DFT results

Formula, Space group, Method, Result
orthorhombic Al4 Ba1 Pd2 Sr1, #38, DFT (r2SCAN), field gradient Vzz (Ba) -11.4 ×10²¹ V/m²; field gradient's asymmetry (Ba) 0.92; quadrupole coupling size (Ba) 65.2 MHz; highest NQR line (Ba) 36.9 MHz; field gradient Vzz (Sr) 7.19 ×10²¹ V/m²; field gradient's asymmetry (Sr) 0.96
Ba2Fe2Ge2N, C2/m, DFT (r2SCAN), field gradient Vzz (Ge) 5.70 ×10²¹ V/m²; field gradient's asymmetry (Ge) 0.61; quadrupole coupling size (Ge) 27.0 MHz; highest NQR line (Ge) 4.36 MHz; field gradient Vzz (N) -1.75 ×10²¹ V/m²; field gradient's asymmetry (N) 0.22
hexagonal molybdenum mononitride (MoN), #194, DFT (r2SCAN), field gradient Vzz (N) 0.29 ×10²¹ V/m²; field gradient's asymmetry (N) 0.00; quadrupole coupling size (N) 0.143 MHz; highest NQR line (N) 0.107 MHz
monoclinic Ac2 Fe1 Mg1 O6, #12, r²SCAN+U, field gradient Vzz (Ac) 10.9 ×10²¹ V/m²; field gradient's asymmetry (Ac) 0.54
rhombohedral F12 Fr2 Ga3 Na1, #166, DFT (r2SCAN), field gradient Vzz (Ga) -8.79 ×10²¹ V/m²; field gradient's asymmetry (Ga) 0.05; quadrupole coupling size (Ga) 36.3 MHz; highest NQR line (Ga) 18.2 MHz
hexagonal Pd3 Rh2 Ti3, #189, DFT (r2SCAN), field gradient Vzz (Ti) 2.67 ×10²¹ V/m²; field gradient's asymmetry (Ti) 0.42; quadrupole coupling size (Ti) 15.9 MHz; highest NQR line (Ti) 3.36 MHz; field gradient Vzz (Rh) 3.10 ×10²¹ V/m²; field gradient's asymmetry (Rh) 0.00
monoclinic C8H13F2N3O3S, #4, r²SCAN+rVV10, field gradient Vzz (S) -26.2 ×10²¹ V/m²; field gradient's asymmetry (S) 0.54; quadrupole coupling size (S) 43.9 MHz; highest NQR line (S) 23.0 MHz
trigonal Cl6 Ga1 K1 U1, #163, r²SCAN+U, field gradient Vzz (K) 0.41 ×10²¹ V/m²; field gradient's asymmetry (K) 0.00; quadrupole coupling size (K) 0.599 MHz; highest NQR line (K) 0.300 MHz; field gradient Vzz (Ga) 0.76 ×10²¹ V/m²; field gradient's asymmetry (Ga) 0.00
BaMg6Ge2, P4/mmm, DFT (r2SCAN), field gradient Vzz (Ba) 4.14 ×10²¹ V/m²; field gradient's asymmetry (Ba) 0.00; quadrupole coupling size (Ba) 23.6 MHz; highest NQR line (Ba) 11.8 MHz; field gradient Vzz (Ge) 12.9 ×10²¹ V/m²; field gradient's asymmetry (Ge) 0.00
KAgHgBr6, P1, r²SCAN+rVV10, field gradient Vzz (K) -1.14 ×10²¹ V/m²; field gradient's asymmetry (K) 0.57; quadrupole coupling size (K) 1.66 MHz; highest NQR line (K) 0.876 MHz; field gradient Vzz (Ag) -11.9 ×10²¹ V/m²; field gradient's asymmetry (Ag) 0.47
monoclinic Br5 Cu1 Rb1 Y1, #15, r²SCAN+rVV10, field gradient Vzz (Cu) -1.05 ×10²¹ V/m²; field gradient's asymmetry (Cu) 0.12; quadrupole coupling size (Cu) 5.58 MHz; highest NQR line (Cu) 2.80 MHz
monoclinic Ge1 Na2 Se4 Th1, #10, r²SCAN+rVV10, field gradient Vzz (Th) -13.5 ×10²¹ V/m²; field gradient's asymmetry (Th) 0.90; quadrupole coupling size (Th) 1018 MHz; highest NQR line (Th) 273 MHz; field gradient Vzz (Ge) 1.99 ×10²¹ V/m²; field gradient's asymmetry (Ge) 0.02